{"compound": "reactant complex of the gas-phase abstraction Ir(EtCp)(chd) + OH → Ir(cyclo[C(CHCH3)CHCHCHCH])(chd) + H2O", "system": "doublet; chd: 1,3-cyclohexadiene", "method": "r²SCAN-D4//ωB97X-D3(BJ)", "remark": "not checked against measurements", "H_rel (298 K, separated reactants as zero) [kJ mol⁻¹]": -88.9}
{"compound": "intermediate of the gas-phase oxidative addition Ir(MeCp) + CH4 → IrH(MeCp)(CH3)", "system": "spin multiplicity 3, containing both old and new bonds", "method": "r²SCAN-D4//ωB97X-D3(BJ)", "remark": "not checked against measurements; strong spin-orbit coupling is left out", "H_rel (298 K, separated reactants as zero) [kJ mol⁻¹]": -76.2}
{"compound": "entrance-channel complex of the gas-phase TiF4 + N2H4 → Ti(NH2NH)F3 + HF protolysis", "system": "singlet state", "method": "PW6B95-D3(BJ)//ωB97X-D3(BJ)", "remark": "not checked against measurements", "H_rel (298 K, separated reactants as zero) [kJ mol⁻¹]": -77.3}
{"compound": "the reactant complex of the gas-phase insertion WCl5 + SiF2 → W(SiClF2)Cl4", "system": "doublet", "method": "ωB97M-V//ωB97X-D3(BJ)", "remark": "not checked against measurements; strong spin-orbit coupling is left out", "H_rel (298 K, separated reactants as zero) [kJ mol⁻¹]": -35.3}
{"compound": "reactant complex of the gas-phase reaction Ti(N(CH3)2)4 + Si(OH)(NH2)3 → Ti(OSi(NH2)3)(N(CH3)2)3 + HN(CH3)2", "system": "singlet; second reactant: a molecular model of a silanol on nitride; surface modeled: silicon nitride", "method": "ωB97M-V//ωB97X-D3(BJ)", "remark": "not checked against measurements", "H_rel (298 K, separated reactants as zero) [kJ mol⁻¹]": -37.2}
{"compound": "an intermediate of the gas-phase ligand exchange RuF5 + AlCl3 → RuClF4 + AlCl2F", "system": "quartet, with both the old and the new bonds, off the path", "method": "r²SCAN-D4//ωB97X-D3(BJ)", "remark": "not checked against measurements; spin-contaminated", "H_rel (298 K, separated reactants as zero) [kJ mol⁻¹]": -204.7}
{"compound": "reactant complex of the gas-phase oxidative addition Ru(Me-amd)2(CO) + H2O → RuH(Me-amd)2(OH)(CO)", "system": "singlet; Me-amd: N,N'-dimethylacetamidinate", "method": "r²SCAN-D4//ωB97X-D3(BJ)", "remark": "not checked against measurements", "H_rel (298 K, separated reactants as zero) [kJ mol⁻¹]": -79.1}
{"compound": "reactant complex of the gas-phase reaction Mo(MeCp)(CO)2(NO) + Si(NH2)4 → Mo(NH2)(CO)2(NO) + Si(NH2)3(cyclo[C(CH3)CHCHCHCH])", "system": "singlet; second reactant: a molecular model of an amino group; surface modeled: silicon nitride", "method": "PBE0-D3(BJ)//ωB97X-D3(BJ)", "remark": "not checked against measurements", "H_rel (298 K, separated reactants as zero) [kJ mol⁻¹]": -25.4}
{"compound": "reactant complex of the gas-phase reaction MoF6 + cyclo[NHSiH2NHSiH2] → Mo(cyclo[NSiH2NHSiH2])F5 + HF", "system": "singlet; second reactant: a molecular model of a silazane ring of two Si; surface modeled: silicon nitride", "method": "r²SCAN-D4//ωB97X-D3(BJ)", "remark": "not checked against measurements; a structure keeps a stray imaginary mode", "H_rel (298 K, separated reactants as zero) [kJ mol⁻¹]": -33.0}
{"compound": "WOF4···SiH2Cl2 reactant complex on the gas-phase addition pathway to W(SiH2ClO)ClF4", "system": "singlet state", "method": "PW6B95-D3(BJ)//ωB97X-D3(BJ)", "remark": "not checked against measurements", "H_rel (298 K, separated reactants as zero) [kJ mol⁻¹]": -28.8}
{"compound": "pre-reaction complex of the gas-phase ligand exchange SiH2Cl2 + AlI3 → SiH2ClI + AlClI2", "system": "singlet state", "method": "ωB97M-V//ωB97X-D3(BJ)", "remark": "not checked against measurements", "H_rel (298 K, separated reactants as zero) [kJ mol⁻¹]": -35.9}
{"compound": "the reactant complex of the gas-phase ligand exchange SnCl2 + Al(CH3)3 → Sn(CH3)Cl + Al(CH3)2Cl", "system": "singlet", "method": "r²SCAN-D4//ωB97X-D3(BJ)", "remark": "not checked against measurements", "H_rel (298 K, separated reactants as zero) [kJ mol⁻¹]": -24.9}
{"compound": "an intermediate of the gas-phase ligand exchange Ga(CH3)3 + BH3 → GaH(CH3)2 + BH2CH3", "system": "singlet, with both the old and the new bonds", "method": "r²SCAN-D4//ωB97X-D3(BJ)", "remark": "not checked against measurements", "H_rel (298 K, separated reactants as zero) [kJ mol⁻¹]": -126.8}
{"compound": "TaF5···(CH3)3CNH2 reactant complex on the gas-phase protonolysis pathway to Ta((CH3)3CNH)F4 + HF", "system": "singlet state", "method": "r²SCAN-D4//ωB97X-D3(BJ)", "remark": "not checked against measurements", "H_rel (298 K, separated reactants as zero) [kJ mol⁻¹]": -140.6}
{"compound": "the reactant complex of the gas-phase reaction RuCp2 + Si(OH)4 → Ru(OSi(OH)3)Cp + CpH", "system": "singlet; second reactant: a molecular model of a silanol, in a model with no Si-H; surface modeled: silica", "method": "r²SCAN-D4//ωB97X-D3(BJ)", "remark": "not checked against measurements", "H_rel (298 K, separated reactants as zero) [kJ mol⁻¹]": -34.1}
{"compound": "intermediate in the insertion ZrCl4(g) + SiF2(g) → Zr(SiClF2)Cl3(g)", "system": "spin multiplicity 1, containing both the breaking and the forming bonds", "method": "ωB97M-V//ωB97X-D3(BJ)", "remark": "not checked against measurements", "H_rel (298 K, separated reactants as zero) [kJ mol⁻¹]": -47.7}